{"compound": "cubic InP", "space_group": "F-43m", "method": "HSE06+D3", "high-frequency dielectric constant ε_∞": 8.87, "frequency of the softest optical mode at the Brillouin-zone center [cm^-1]": 315, "highest Γ-point phonon frequency including LO–TO splitting [cm^-1]": 358, "lab value": "electronic permittivity 9.6 (cubic)"}
{"compound": "Bi4Sb2O9", "space_group": "Aem2", "method": "r2SCAN meta-GGA", "high-frequency dielectric constant ε_∞": 6.07}
{"compound": "CsReO4", "space_group": "P21/c", "method": "PBE0", "high-frequency dielectric constant ε_∞": 2.29, "frequency of the softest optical mode at the Brillouin-zone center [cm^-1]": 21, "highest Γ-point phonon frequency including LO–TO splitting [cm^-1]": 1031}
{"compound": "K2Hf3O6(O2)", "space_group": "P21/m", "method": "r²SCAN0", "high-frequency dielectric constant ε_∞": 2.71, "frequency of the softest optical mode at the Brillouin-zone center [cm^-1]": 70, "highest Γ-point phonon frequency including LO–TO splitting [cm^-1]": 964}
{"compound": "PbTiO3", "space_group": "P63mc", "method": "r²SCANh", "high-frequency dielectric constant ε_∞": 6.02, "frequency of the softest optical mode at the Brillouin-zone center [cm^-1]": -31, "highest Γ-point phonon frequency including LO–TO splitting [cm^-1]": 836, "lab value": "PbTiO3 (P4mm): electronic permittivity 6.25"}
{"compound": "Zn3Si2P6H4", "space_group": "I-42d", "method": "r²SCANh", "high-frequency dielectric constant ε_∞": 7.07, "frequency of the softest optical mode at the Brillouin-zone center [cm^-1]": 56, "highest Γ-point phonon frequency including LO–TO splitting [cm^-1]": 2489}
{"compound": "AlSnF5", "space_group": "P212121", "method": "r2SCAN meta-GGA", "high-frequency dielectric constant ε_∞": 2.56, "frequency of the softest optical mode at the Brillouin-zone center [cm^-1]": 31, "highest Γ-point phonon frequency including LO–TO splitting [cm^-1]": 724}
{"compound": "K2PbF6", "space_group": "P-3m1", "method": "r²SCAN0", "high-frequency dielectric constant ε_∞": 2.09, "frequency of the softest optical mode at the Brillouin-zone center [cm^-1]": -59, "highest Γ-point phonon frequency including LO–TO splitting [cm^-1]": 558}
{"compound": "MoTeO6", "space_group": "R-3", "method": "HSE06 hybrid DFT", "high-frequency dielectric constant ε_∞": 5.36, "frequency of the softest optical mode at the Brillouin-zone center [cm^-1]": 161, "highest Γ-point phonon frequency including LO–TO splitting [cm^-1]": 991, "average polar-mode frequency ⟨ω⟩ [cm^-1]": 173}
{"compound": "ordered NaSn0.5Ge0.5Br3", "space_group": "R3", "method": "r2SCAN meta-GGA", "high-frequency dielectric constant ε_∞": 3.92}
{"compound": "TlPb2InSe4", "space_group": "Cmmm", "method": "r2SCAN meta-GGA", "high-frequency dielectric constant ε_∞": 14.06, "wavenumber of the softest optical phonon [cm^-1]": 32, "highest Γ-point phonon frequency including LO–TO splitting [cm^-1]": 169, "maximum principal refractive index n_max": 3.88, "average Born effective charge of In [e]": 4.53}
{"compound": "β-FeB4O7", "method": "HSE06, on the structure from r²SCAN+U", "high-frequency dielectric constant ε_∞": 3.16}
{"compound": "As2Te2Se", "space_group": "R-3m", "method": "HSE06+D3", "high-frequency dielectric constant ε_∞": 38.67, "frequency of the softest optical mode at the Brillouin-zone center [cm^-1]": 57, "highest Γ-point phonon frequency including LO–TO splitting [cm^-1]": 237}
{"compound": "LiYMgWN4", "space_group": "P21/c", "method": "r2SCAN meta-GGA", "high-frequency dielectric constant ε_∞": 5.21, "frequency of the softest optical mode at the Brillouin-zone center [cm^-1]": 52, "highest Γ-point phonon frequency including LO–TO splitting [cm^-1]": 902, "average polar-mode frequency ⟨ω⟩ [cm^-1]": 294}
{"compound": "gamma-LiBO2", "method": "r2SCAN meta-GGA", "high-frequency dielectric constant ε_∞": 2.81, "frequency of the softest optical mode at the Brillouin-zone center [cm^-1]": 307, "highest Γ-point phonon frequency including LO–TO splitting [cm^-1]": 1211}
{"compound": "ZnTiO3", "space_group": "P21/c", "method": "r²SCANh", "high-frequency dielectric constant ε_∞": 5.21, "frequency of the softest optical mode at the Brillouin-zone center [cm^-1]": 96, "highest Γ-point phonon frequency including LO–TO splitting [cm^-1]": 781}
{"compound": "SiP3H", "space_group": "R3", "method": "r2SCAN meta-GGA", "high-frequency dielectric constant ε_∞": 9.06, "frequency of the softest optical mode at the Brillouin-zone center [cm^-1]": 227, "highest Γ-point phonon frequency including LO–TO splitting [cm^-1]": 2229, "1/ε_∞ − 1/ε_0": 0.0097}
{"compound": "AlBN2", "space_group": "P2", "method": "r2SCAN meta-GGA", "high-frequency dielectric constant ε_∞": 4.26, "frequency of the softest optical mode at the Brillouin-zone center [cm^-1]": 57, "highest Γ-point phonon frequency including LO–TO splitting [cm^-1]": 1588, "average polar-mode frequency ⟨ω⟩ [cm^-1]": 149}
{"compound": "NaAu", "space_group": "Fm-3m", "method": "HSE06 hybrid DFT", "high-frequency dielectric constant ε_∞": 7.72, "frequency of the softest optical mode at the Brillouin-zone center [cm^-1]": 136, "highest Γ-point phonon frequency including LO–TO splitting [cm^-1]": 165}
{"compound": "Na3(CN2)(N3)", "space_group": "Pm-3m", "method": "r2SCAN meta-GGA", "high-frequency dielectric constant ε_∞": 2.51, "frequency of the softest optical mode at the Brillouin-zone center [cm^-1]": 53, "highest Γ-point phonon frequency including LO–TO splitting [cm^-1]": 2129, "1/ε_∞ − 1/ε_0": 0.234}
{"compound": "TeSeO4", "space_group": "Ima2", "method": "HSEsol", "high-frequency dielectric constant ε_∞": 4.07, "frequency of the softest optical mode at the Brillouin-zone center [cm^-1]": 28, "highest Γ-point phonon frequency including LO–TO splitting [cm^-1]": 893}
{"compound": "AlSb", "space_group": "F-43m", "method": "HSE06+D3", "high-frequency dielectric constant ε_∞": 9.77, "frequency of the softest optical mode at the Brillouin-zone center [cm^-1]": 334, "highest Γ-point phonon frequency including LO–TO splitting [cm^-1]": 353, "lab value": "electronic permittivity 10.2 (optical dielectric constant)"}
{"compound": "Be19CrO20", "space_group": "P-4m2", "method": "PBEsol+U, on the structure from r²SCAN+U", "high-frequency dielectric constant ε_∞": 3.43}
{"compound": "GaVO4", "space_group": "Pa-3", "method": "r2SCAN meta-GGA", "high-frequency dielectric constant ε_∞": 3.15, "frequency of the softest optical mode at the Brillouin-zone center [cm^-1]": 20, "highest Γ-point phonon frequency including LO–TO splitting [cm^-1]": 1046}